First-principles data

Within B3LYP-D4/C-PCM with no outer waters, [HfCl3(H2O)5]⁺(aq) (dodecahedral, S = 0) is found to have a shortest bond length from Hf to Cl of 2.482 Å, a longest bond length from Hf to Cl of 2.572 Å, a shortest bond length from Hf to water of 2.253 Å and a longest bond length from Hf to water of 2.343 Å.